Simulation summary

Formula	Space group	Theory	Result
Sr2Mn(OH)6	P21/c	r2SCAN+U	average phonon frequency of the Sr atoms 128 1/cm; average phonon frequency of the Mn atoms 189 1/cm; average phonon frequency of the O atoms 338 1/cm; average phonon frequency of the H atoms 1647 1/cm
Lu2Mo3O12	C2/c	r2SCAN	average phonon frequency of the Lu atoms 122 1/cm; average phonon frequency of the Mo atoms 286 1/cm; average phonon frequency of the O atoms 454 1/cm
SrAu2Ge2	I4/mmm	r2SCAN	average phonon frequency of the Sr atoms 106 1/cm; average phonon frequency of the Au atoms 60 1/cm; average phonon frequency of the Ge atoms 147 1/cm
MgLa2S4	Pnma, No. 62	r2SCAN+rVV10	average phonon frequency of the La atoms 106 1/cm; average phonon frequency of the Mg atoms 257 1/cm; average phonon frequency of the S atoms 211 1/cm
KCs2As	P6_3/mmc, No. 194	r2SCAN+rVV10	average phonon frequency of the Cs atoms 52 1/cm; average phonon frequency of the K atoms 97 1/cm; average phonon frequency of the As atoms 84 1/cm
Sc2GeSe	R-3m, No. 166	r2SCAN	average phonon frequency of the Sc atoms 196 1/cm; average phonon frequency of the Ge atoms 173 1/cm; average phonon frequency of the Se atoms 143 1/cm
SmKTe2	R-3m, No. 166	r2SCAN+rVV10	average phonon frequency of the K atoms 114 1/cm; average phonon frequency of the Sm atoms 95 1/cm; average phonon frequency of the Te atoms 94 1/cm
In4Te3	Pnnm, No. 58	r2SCAN+rVV10	average phonon frequency of the In atoms 91 1/cm; average phonon frequency of the Te atoms 92 1/cm
Ca2MgNpN4	I4/mmm	r2SCAN	average phonon frequency of the Ca atoms 262 1/cm; average phonon frequency of the Mg atoms 206 1/cm; average phonon frequency of the Np atoms 156 1/cm; average phonon frequency of the N atoms 425 1/cm
AgCrZrS4	Imma	r2SCAN	average phonon frequency of the Ag atoms 87 1/cm; average phonon frequency of the Cr atoms 212 1/cm; average phonon frequency of the Zr atoms 135 1/cm; average phonon frequency of the S atoms 257 1/cm
defect chalcopyrite CdAl2S4	I-4	r2SCAN	average phonon frequency of the Cd atoms 98 1/cm; average phonon frequency of the Al atoms 332 1/cm; average phonon frequency of the S atoms 258 1/cm
VBaO3	P1, No. 1	r2SCAN+U	average phonon frequency of the Ba atoms 108 1/cm; average phonon frequency of the V atoms 295 1/cm; average phonon frequency of the O atoms 396 1/cm
TiP2S8	P-4n2, No. 118	r2SCAN+rVV10	average phonon frequency of the Ti atoms 253 1/cm; average phonon frequency of the P atoms 399 1/cm; average phonon frequency of the S atoms 249 1/cm
GeF2	P2_12_12_1, No. 19	r2SCAN+rVV10	average phonon frequency of the Ge atoms 165 1/cm; average phonon frequency of the F atoms 242 1/cm
MgZnPdF6	P-31c	r2SCAN	average phonon frequency of the Mg atoms 348 1/cm; average phonon frequency of the Zn atoms 192 1/cm; average phonon frequency of the Pd atoms 160 1/cm; average phonon frequency of the F atoms 297 1/cm
RbK(NO3)2	C2/c	r2SCAN	average phonon frequency of the Rb atoms 76 1/cm; average phonon frequency of the K atoms 125 1/cm; average phonon frequency of the N atoms 932 1/cm; average phonon frequency of the O atoms 446 1/cm
Mn3Ni2O8	C2/m, No. 12	r2SCAN+U	average phonon frequency of the Ni atoms 221 1/cm; average phonon frequency of the Mn atoms 347 1/cm; average phonon frequency of the O atoms 494 1/cm
Sr3SeS2	P-3m1, No. 164	r2SCAN+rVV10	average phonon frequency of the Sr atoms 121 1/cm; average phonon frequency of the Se atoms 128 1/cm; average phonon frequency of the S atoms 199 1/cm
Lu2Cs3Cl9	R-3c, No. 167	r2SCAN+rVV10	average phonon frequency of the Cs atoms 52 1/cm; average phonon frequency of the Lu atoms 108 1/cm; average phonon frequency of the Cl atoms 157 1/cm
Bi2Ni4Hf3Sb2	I-42m, No. 121	r2SCAN	average phonon frequency of the Hf atoms 127 1/cm; average phonon frequency of the Ni atoms 202 1/cm; average phonon frequency of the Bi atoms 105 1/cm; average phonon frequency of the Sb atoms 149 1/cm
SnBa2O2Se2	I4/mmm, No. 139	r2SCAN	average phonon frequency of the Ba atoms 100 1/cm; average phonon frequency of the Sn atoms 153 1/cm; average phonon frequency of the O atoms 277 1/cm; average phonon frequency of the Se atoms 138 1/cm
GdRbSe2	R-3m, No. 166	r2SCAN+rVV10	average phonon frequency of the Rb atoms 82 1/cm; average phonon frequency of the Gd atoms 103 1/cm; average phonon frequency of the Se atoms 129 1/cm
3R beta-CuSCN	-	r2SCAN	average phonon frequency of the Cu atoms 123 1/cm; average phonon frequency of the C atoms 723 1/cm; average phonon frequency of the N atoms 557 1/cm; average phonon frequency of the S atoms 297 1/cm
Mg2CaSbN	P4/mmm, No. 123	r2SCAN	average phonon frequency of the Ca atoms 226 1/cm; average phonon frequency of the Mg atoms 218 1/cm; average phonon frequency of the Sb atoms 106 1/cm; average phonon frequency of the N atoms 402 1/cm